Simulation summary

Calculations on Li on Zn's site next to W on In's site in InGaZnO4 (space group P2/m) (with its cations ordered, in its lowest form at each charge) with DFT-HSE06 (remark: the supercell may bias an open shell's anisotropy; not checked against measurements) yield a biaxial strain coefficient of the formation energy, (001) plane, tensile strain positive, charge state q = 0 of 45 meV/% and a strain coefficient of the formation energy for uniaxial stress along [100], tension positive, charge state q = 0 of -4 meV/%.

Calculations on the reaction O-H* + Hf(MeCp)2Me(OMe) → O-Hf(MeCp)2Me* + MeOH (Hf(MeCp)2Me(OMe) = methoxo(methyl)bis(methylcyclopentadienyl)hafnium) at a full inhibitor layer of butylphosphonic acid (bound by BuPO3H2 + OH* → PC4H10O3* + H2O; 3.4 per nm²) on amorphous SiO2 with 4.1 OH/nm² (1.45 nm² cell, gas at 10 Pa) with transition-state theory on ωB97M-V//r²SCAN+rVV10 (remark: not checked against measurements; a higher saddle may lie on the way; a spectator ligand has slipped on or left its metal; an unconfirmed saddle; one patch of a glass that a learned potential made; the slab has a lower form; with estimated vibrations) yield a log10 of the first-order rate constant for reaction of the adsorbed species, in s⁻¹, at 250 °C of -20.0.